First-principles data

crystal; system; method; remark; IE of occupied level 25, numbered from the top with degenerate levels merged [eV]; IE of occupied level 26, numbered from the top with degenerate levels merged [eV]; IE of occupied level 27, numbered from the top with degenerate levels merged [eV]; IE of occupied level 28, numbered from the top with degenerate levels merged [eV]
gaseous Pt(MeCp)Me2; name: dimethyl(methylcyclopentadienyl)platinum; G0W0@ωB97X-D3(BJ)//ωB97X-D3(BJ); not checked against measurements; 21.8; 23.0; 24.3; 27.5